Simulation summary

With transition-state theory on rev-vdW-DF2//r²SCAN+rVV10, we obtain for the reaction [C4H7O2]* + HfCl4 → Cl* + [C4H7O2]HfCl3* at a full inhibitor layer of butanoic acid (bound by nPrCOOH + OH* → C4H7O2* + H2O; 5.0 per nm²) on amorphous HfO2 with 6.7 OH per nm² (1.19 nm² cell, gas at 10 Pa) (remark: not checked against measurements; a higher saddle may lie on the way; an unconfirmed saddle; in the adsorbed product the ligand only bridges to the surface; one patch of a glass that a learned potential made; the product can fall back, so it assumes a further step that takes 1 s; with estimated vibrations) a log10 of the net rate per site in s⁻¹ at 150 °C, ignoring competing reactions of -15.7, a log10 of the net rate per site in s⁻¹ at 250 °C, ignoring competing reactions of -15.3 and a log10 of the net rate per site in s⁻¹ at 350 °C, ignoring competing reactions of -15.0.

Calculations on the reaction C6H6O3P* + H* → PhPO3H2 at a full inhibitor layer of phenylphosphonic acid (bound by PhPO3H2 + OH* → PC6H6O3* + H2O; 3.4 per nm²) on amorphous SiO2 with 4.1 OH per 100 Å² of surface (surface cell area 1.45 nm²) with transition-state theory on ωB97M-V//r²SCAN+rVV10 (remark: r2SCAN+rVV10 missed its lab check on layers' densities and losses; one patch of a glass that a learned potential made; the slab has a lower form) yield an Arrhenius-form activation energy for release of the gaseous product from the surface at 250 °C of 1.44 eV and a log10 of the rate coefficient for desorption of the gaseous product in s⁻¹ at 250 °C of 5.4.

Calculations on the reaction Mo(MeCp)(CO)2(NO) → Mo(MeCp)(CO)(NO)* + CO* (Mo(MeCp)(CO)2(NO) = dicarbonyl(methylcyclopentadienyl)(nitrosyl)molybdenum) at a full inhibitor layer of butanethiol (bound by BuSH → C4H9S* + ½ H2; 6.1 per nm²) on bare W(110) surface (1.48 nm² supercell, gas pressure 10 Pa) with transition-state theory on rev-vdW-DF2//r²SCAN+rVV10 (remark: not checked against measurements; from a constrained structure, not a true saddle; the inhibitors move aside, over an unknown barrier; the top may be a constrained point on the way into the layer; with estimated vibrations) yield a log10 of the forward rate constant from the adsorbed state (s⁻¹) at 250 °C of -43.0.

With transition-state theory on optB88-vdW//r²SCAN+rVV10, we obtain for the reaction Mo(CO)6 → Mo(CO)5* + CO* at a full inhibitor layer of trimethoxy(propyl)silane (bound by Si(nPr)(OMe)3 → SiC5H13O2* + CH3O*; 1.7 per nm²) on bare TiN(100) (1.78 nm² cell, gas at 10 Pa) (remark: not checked against measurements; an unconfirmed saddle; the product can fall back, so it assumes a further step that takes 1 s; with estimated vibrations) a log10 of the net rate per site in s⁻¹ at 150 °C, ignoring competing reactions of -9.4, a log10 of the net rate per site in s⁻¹ at 250 °C, ignoring competing reactions of -10.6 and a log10 of the net rate per site in s⁻¹ at 350 °C, ignoring competing reactions of -11.4.

With transition-state theory on optB88-vdW//r²SCAN+rVV10, we obtain for the reaction [C7H5O2]* + HfCl4 → Cl* + [C7H5O2]HfCl3* at a full inhibitor layer of benzoic acid (bound by PhCOOH → C7H5O2* + ½ H2; 5.4 per nm²) on bare Cu(111) surface (1.48 nm² supercell, gas pressure 10 Pa) (remark: not checked against measurements; a chelated product may be lower; an inhibitor lifts off the surface, over an unknown barrier; from a constrained structure, not a true saddle; includes a rearrangement of the surface; the top may be a constrained point on the way into the layer; with estimated vibrations) a log k_b (base 10, backward reaction, s⁻¹) at 250 °C of -5.5.

Calculations on the reaction HfCp(NMe2)3 → Hf(C5H5)(NMe2)2* + NMe2* (HfCp(NMe2)3 = (cyclopentadienyl)tris(dimethylamido)hafnium) on Mo(110) with a (2×1) array of threefold-coordinated O adatoms at a coverage of 0.5 ML (1.12 nm² supercell, gas pressure 10 Pa) with transition-state theory on r²SCAN+rVV10 (remark: this method missed its lab check on sticking probabilities; a higher saddle may lie on the way; crowded by its periodic images; the product can fall back, so it assumes a further step that takes 1 s) yield a log10 of the net rate per site in s⁻¹ at 150 °C, ignoring competing reactions of 4.1 and a log10 of the net rate per site in s⁻¹ at 250 °C, ignoring competing reactions of 4.1.

With transition-state theory on optB88-vdW//r²SCAN+rVV10, we obtain for methoxo(methyl)bis(methylcyclopentadienyl)hafnium adsorbed on bare TiSi2(001) in the C54 phase (surface cell area 1.57 nm²) (remark: not checked against measurements; a lower, reacted state exists; the slab has a lower form) an Arrhenius E_a for molecular desorption at 250 °C of 1.73 eV, a 150 °C rate constant for desorption as the intact molecule, as log10(k/s⁻¹) of 0.9, a 250 °C rate constant for desorption as the intact molecule, as log10(k/s⁻¹) of 4.9, a 350 °C rate constant for desorption as the intact molecule, as log10(k/s⁻¹) of 7.5 and a 450 °C rate constant for desorption as the intact molecule, as log10(k/s⁻¹) of 9.4.

With transition-state theory on rev-vdW-DF2//r²SCAN+rVV10, we obtain for the reaction C4H9S* → C4H9* + S* at a full inhibitor layer of butanethiol (bound by BuSH → C4H9S* + H*; 4.4 per nm²) on bare Pnma-NiSi(010) (b < a, c) (surface cell area 1.13 nm²) (remark: r2SCAN+rVV10 missed its lab check on layers' densities and losses; a lower path may exist; the loss may only thin the layer; the product can fall back, so it assumes a further step that takes 1 s; the products may lie far above their lowest places; the slab has a lower form; with estimated vibrations) a log10 of the net rate per site in s⁻¹ at 150 °C, ignoring competing reactions of 0.0, a log10 of the net rate per site in s⁻¹ at 250 °C, ignoring competing reactions of 0.0, a log10 of the net rate per site in s⁻¹ at 350 °C, ignoring competing reactions of 0.0 and a log10 of the net rate per site in s⁻¹ at 450 °C, ignoring competing reactions of 0.0.

With transition-state theory on optB88-vdW//r²SCAN+rVV10, we obtain for the reaction Si-H* + RuCp2 → Si-Ru(C5H5)* + CpH (RuCp2 = bis(cyclopentadienyl)ruthenium) on H-terminated Si(110) (one H per top-layer Si atom) (1.25 nm² supercell, gas pressure 10 Pa) (remark: r2SCAN+rVV10 missed its lab check on sticking probabilities) an Arrhenius activation energy of the reaction from the adsorbed state at 250 °C of 2.18 eV, a log10 of the forward rate constant from the adsorbed state (s⁻¹) at 250 °C of -7.8, a log k_b (base 10, backward reaction, s⁻¹) at 250 °C of 11.2 and a log10 of the reaction probability at 250 °C of -19.6.

With r²SCAN+rVV10, we obtain for the reaction AlMe3 → C3H8Al* + H* (by C-H scission; AlMe3 = trimethylaluminium) on amorphous-like RuO2 layer on Ru(0001) with 3.8 surface OH per nm² (modelling Ru's native oxide) (surface cell area 1.57 nm²) (remark: a structure isn't fully relaxed; one patch of a glass that a learned potential made; other bonds change too; the reference surface relaxed to a lower form) a H–O separation at the saddle point for the bond that forms of 1.08 Å, a d_TS(C–H) of the bond cleaved in the reaction of 1.65 Å and a lower limit on the imaginary-mode wavenumber at the TS of 813 cm⁻¹.

With transition-state theory on optB88-vdW//r²SCAN+rVV10, we obtain for the reaction O-[C5H13O2Si]* + MoO2Cl2 → O-MoO2Cl* + [C5H13O2Si]Cl at a full inhibitor layer of trimethoxy(propyl)silane (bound by Si(nPr)(OMe)3 + H* → SiC5H13O2* + CH4O; 2.0 per nm²) on amorphous WO3 with 4.1 OH/nm² (model of the native oxide on W) (1.46 nm² supercell, gas pressure 10 Pa) (remark: not checked against measurements; an unconfirmed saddle; one patch of a glass that a learned potential made; the separated products may be too high; with estimated vibrations) a log10 of the net rate per site in s⁻¹ at 250 °C, ignoring competing reactions of -10.6, a log10 of the net rate per site in s⁻¹ at 400 °C, ignoring competing reactions of -8.4 and a log10 of the net rate per site in s⁻¹ at 550 °C, ignoring competing reactions of -7.0.

With r²SCAN+rVV10, we obtain for the reaction Ru(tmm)(CO)3 → Ru(tmm)(CO)2* + CO (Ru(tmm)(CO)3 = tricarbonyl(trimethylenemethane)ruthenium) at a full inhibitor layer of butylphosphonic acid (bound by BuPO3H2 + OH* → PC4H10O3* + H2O; 3.4 per nm²) on amorphous MoO3 with 4.1 OH per nm² (a model of molybdenum's native oxide) (1.46 nm² cell) (remark: not checked against measurements; from a constrained structure, not a true saddle; one patch of a glass that a learned potential made) a ΔE_TS (vs. separated reactants) of 1.76 eV, a surface reaction barrier starting from the adsorbed state of 2.30 eV and a shift of the transition-state energy by the inhibitor, inhibited less uninhibited surface, each at its best site of 0.97 eV.

Calculations on the reaction Ru(tmm)(CO)3 → Ru(tmm)(CO)2* + CO* (Ru(tmm)(CO)3 = tricarbonyl(trimethylenemethane)ruthenium) at a full inhibitor layer of diethyl disulfide (bound by Et2S2 → 2 C2H5S*; 2.5 per nm²) on bare Ru(0001) surface (surface cell area 1.57 nm²) with optB88-vdW//r²SCAN+rVV10 (remark: not checked against measurements; from a constrained structure, not a true saddle; the inhibitors move aside, over an unknown barrier; the top may be a constrained point on the way into the layer) yield a ΔE_TS (vs. separated reactants) of 0.52 eV and a shift of the transition-state energy by the inhibitor, inhibited less uninhibited surface, each at its best site of 3.67 eV.

Calculations on (ethylcyclopentadienyl)(pyrrolyl)ruthenium adsorbed on bare Pt(111) surface (surface cell area 1.07 nm²) with r²SCAN+rVV10 (remark: a lower, reacted state exists; its electronic state is in doubt) yield an E_ads of the molecule (negative = bound) of -2.33 eV.

With transition-state theory on rev-vdW-DF2//r²SCAN+rVV10, we obtain for the reaction [C6H7N]* + HfCl4 → [C6H7N]·HfCl4 at a full inhibitor layer of aniline (bound by aniline → aniline*; 0.9 per nm²) on a-Al2O3 (F coverage: 7.2 nm⁻²) (1.11 nm² supercell, gas pressure 10 Pa) (remark: not checked against measurements; no saddle was found; one patch of a glass that a learned potential made; the products lie above the transition state; the slab has a lower form; with estimated vibrations) a log10 of the net rate per site in s⁻¹ at 150 °C, ignoring competing reactions of -7.6, a log10 of the net rate per site in s⁻¹ at 250 °C, ignoring competing reactions of -5.1 and a log10 of the net rate per site in s⁻¹ at 350 °C, ignoring competing reactions of -3.4.

With r²SCAN+rVV10, we obtain for the reaction N-H* + Hf(OtBu)4 → N-Hf(OtBu)3* + tBuOH (Hf(OtBu)4 = tetrakis(tert-butoxo)hafnium) on amorphous Si2N2O (1.7 NH2/nm², 3.4 OH/nm², 3.4 NH/nm²) (surface cell area 1.18 nm²) (remark: crowded by its periodic images; one patch of a glass that a learned potential made; the slab has a lower form) a H–O separation at the saddle point for the bond that forms of 1.19 Å, a Hf–N separation at the saddle point for the bond that forms of 2.29 Å, a d_TS(N–H) of the bond cleaved in the reaction of 1.34 Å and a lower limit on the imaginary-mode wavenumber at the TS of 962 cm⁻¹.

Calculations on the reaction Si-H* + HfCp(NMe2)3 → Si-NMe2* + HfH(C5H5)(NMe2)2 (HfCp(NMe2)3 = (cyclopentadienyl)tris(dimethylamido)hafnium) on SiC (4H polytype, (0001) surface, one H bound to each top Si) (0.98 nm² supercell, gas pressure 10 Pa) with transition-state theory on r²SCAN+rVV10 (remark: this method missed its lab check on sticking probabilities; on the hexagonally stacked one of this polytype's two terraces; with estimated vibrations) yield a log10 of the forward prefactor in s⁻¹ at 250 °C, with the adsorbed state as the initial state of 10.5 and a log10 of the forward rate constant from the adsorbed state (s⁻¹) at 250 °C of -16.7.

With transition-state theory on rev-vdW-DF2//r²SCAN+rVV10, we obtain for the reaction N-H* + SiHCl3 → N-SiHCl2* + HCl on non-crystalline Si3N4 with 4.3 surface NH2 and 4.3 surface NH per square nanometer (1.16 nm² supercell, gas pressure 10 Pa) (remark: this method missed its lab check on sticking probabilities; a lower path may exist; an adduct forms first, over the path's highest saddle; its edge-sharing tetrahedra may be unusually reactive; one patch of a glass that a learned potential made; the slab has a lower form) a log10 of the reaction probability at 250 °C of -4.3.

Calculations on the reaction Mo(NMe2)3* + H2 → MoH(NMe2)2* + HNMe2 (with further changes of bonds) on hydroxylated monoclinic ZrO2(-111), with 4.5 bridging OH per nm², carrying the product of O-H* + Mo(NMe2)4 → O-Mo(NMe2)3* + HNMe2 (1.33 nm² supercell, gas pressure 10 Pa) with transition-state theory on optB88-vdW//r²SCAN+rVV10 (remark: not checked against measurements; a barrierless path may exist; a bond of the adsorbed molecule is much longer than in the gas; includes a rearrangement of the surface; the precursor's own reaction is doubtful) yield an Arrhenius activation energy of the reaction from the adsorbed state at 250 °C of 0.99 eV and a log10 of the forward rate constant from the adsorbed state (s⁻¹) at 250 °C of 3.6.

Calculations on MoCl5 adsorbed on a full inhibitor layer of bis(dimethylamino)dimethylsilane (bound by SiMe2(NMe2)2 → SiC4H12N* + C2H6N*; 1.3 per nm²), less one molecule per cell, on bare TaN(100) (cubic, distorted) (surface cell area 1.54 nm²) with optB88-vdW//r²SCAN+rVV10 (remark: not checked against measurements; its electronic state is in doubt; the ideal slab's distortion is peculiar to this cell) yield an E_ads of the molecule (negative = bound) of -7.72 eV.

With r²SCAN+rVV10, we obtain for the reaction Mo(C6H6)(C6H6·H)* + H2 → MoH(C6H6)(C6H6·H)* + H* (with that H on an atom that held the fragment) on amorphous Ta2O5 at an OH density of 4.7 per nm² on which Mo(C6H6)2 has bound as O-Mo(C6H6)(C6H6·H)* by taking H from a surface O-H* (surface cell area 1.27 nm²) (remark: not checked against measurements; a product has no bond to the surface, and might desorb; one patch of a glass that a learned potential made; other bonds change too; the slab has a lower form) a reaction energy to the adsorbed products, relative to the separated reactants of 0.01 eV.

Calculations on the reaction Ge-H* + Si3H8 → Ge-SiH2(SiH3)* + SiH4 on Si0.5Ge0.5(100)-(2×1):H (1 H per dimer atom) (surface cell area 1.22 nm²) with HSE06-D3(BJ)//r²SCAN+rVV10 (remark: r2SCAN+rVV10 missed its lab check on barriers; one random arrangement of the alloy) yield a surface reaction barrier starting from the adsorbed state of 2.00 eV and a ΔE_TS (vs. separated reactants) of 1.31 eV.

With rev-vdW-DF2//r²SCAN+rVV10, we obtain for the reaction RuCp2 → Ru(C5H5)* + C5H5* (RuCp2 = bis(cyclopentadienyl)ruthenium) on hydroxylated wurtzite ZnO(0001), with 5.6 bridging OH per nm² (1.08 nm² cell) (remark: not checked against measurements; the polar slab has an unscreened field) a reaction energy to the adsorbed products, relative to the separated reactants of 0.87 eV.

Calculations on MoCl5 adsorbed on a full inhibitor layer of butanethiol (bound by BuSH → C4H9S* + ½ H2; 6.5 per nm²), less one molecule per cell, on bare NiAl(110) (0.92 nm² cell) with transition-state theory on optB88-vdW//r²SCAN+rVV10 (remark: not checked against measurements; each molecule is taken to wait as the bound ion; the adsorbed precursor is ionized, so this holds only at about one per cell; the reference layer relaxed to a lower form; with estimated vibrations) yield an Arrhenius E_a for molecular desorption at 400 °C of 1.46 eV, a 250 °C rate constant for desorption as the intact molecule, as log10(k/s⁻¹) of 2.7, a 400 °C rate constant for desorption as the intact molecule, as log10(k/s⁻¹) of 5.9 and a 550 °C rate constant for desorption as the intact molecule, as log10(k/s⁻¹) of 7.9.